Q: What does vdW-DF3-opt1 give for CaRhP (space group P2₁3)?
A: The electronic density of states near the Fermi level (within about 0.4 eV) is 0.312 states/eV per atom.

Task: estimate the MACE-MPA-0 (machine-learned potential) result for K2Li3Br5 (space group C2/m).
Answer: cell volume per atom 28.7 A^3/atom

Task: estimate the r²SCAN+rVV10 result for TiPdNiAu(100) (space group I4̄m2) (11.5 Å thick).
Answer: work function Φ 4.57 eV

Task: estimate the HSEsol+SOC result for the (11-20) surface of CsPtF6 (space group R-3m) (8.0 Å film).
Answer: electronic density of states near the Fermi level (within about 0.2 eV) 0.695 states/eV per atom

Task: estimate the r²SCAN+SOC result for TiNb₅(100) (space group Cmmm) (4.6 Å thick).
Answer: calculated energy band gap 0.00 eV

Q: What does SCAN+rVV10 give for RbKC₂(010) (space group Pnma) (11.4 Å thick)?
A: The conduction band minimum below the vacuum level is 0.54 eV.

Task: estimate the r2SCAN result for a germanium-for-silicon substitution in ZrCoSi (space group Pnma) (doped with 25% germanium).
Answer: length of lattice vector a 6.477 Å, lattice parameter b 3.862 Å, lattice parameter c 7.102 Å, average nearest-neighbor distance at the 9-coordinate dopant site 2.622 Å and relative change in mean atomic volume 1.204 %

Task: estimate the r2SCAN result for Ru₄SiGe (space group Pmn2₁).
Answer: mass density 10.42 g/cm3, ⟨dNN⟩ 2.471 Å, length of lattice vector a 4.054 Å, lattice parameter b 5.321 Å, lattice parameter c 7.459 Å and mean Si–neighbor distance (10 nearest neighbors) 2.603 Å